PBEsol on HSE06 geometries run on wurtzite ZnO [P63mc], Cu on Zn's site next to S on O's site, charge +1, spin 1, about Cs symmetry, nucleus: Zn with 3 O at 1.94 to 1.95 Å and 1 S at 2.29 Å, 3.72 Å from the atom with the most spin, mean of 2 alike (remark: another electronic state than HSE06's) finished: quadrupole coupling eQVzz/h of ⁶⁷Zn = 16.2 MHz, net spin on the atom (in its Voronoi cell) = 0.015 electrons